Simulation summary

HSE06+D3 predicts that C4H11NO2S in Pmn2_1 (+3.38% shear strain between [100] and [001]) has a computed band gap of 7.79 eV.
rMS-RPBEl gives Rb2CaBr4 in I4/mmm a hole mass (harmonic mean over directions) of 2.718 m_e.
LAK predicts that FrRb2VTe4 in I-42m has a mean electron mass of 0.99 electron masses.
GGA-PBEsol predicts that WIrNi2 in I4/mmm (remark: doubtful: the average over energy may be far from the value at the Fermi level itself, and can even change the other way) has a density of states within about 0.2 eV of the Fermi level of 0.802 states/eV per atom.
GGA-PBEsol gives Mn3PtNi2 in Cmmm (remark: not the ground state) a density of states within about 0.2 eV of the Fermi level of 0.654 states/eV per atom, a spin polarisation near the Fermi level of -33.28 % and a largest spin moment on one atom of 3.544 μB.
RPA@r²SCAN gives CrGaBr2F in P4/mmm (spins ferromagnetic) (remark: doubtful: it includes the strain energy of another functional's geometry) an energy of formation of -1.30 eV per atom.
BEEF-vdW predicts that C5H10N2NiO8 in P-1 (at 4 GPa) (remark: without LO-TO splitting) has a top optical phonon of 3600 cm⁻¹.
HSE06+D3(BJ) gives Mo3VS8 in P-6m2 (at 3 GPa) a net moment of 0.08 μB per atom.